## AlMe2Cl adsorbed on bare rutile SnO2(110), coverage 0.78 per nm², intact
ωB97M-V//r2SCAN+rVV10 results
remark: not checked against measurements; depends on the slab's thickness; at best metastable, as a reacted form is lower in r2SCAN+rVV10
energy of adsorption from one-half of an isolated [(CH3)2AlCl]2 molecule: -2.36 eV

## gas-phase dissociative electron attachment e⁻ + CaMe → Ca + CH3⁻
B2GP-PLYP-D3(BJ)//ωB97X-D3(BJ) results
remark: not checked against measurements
thermochemical onset at 0 K: 1.41 eV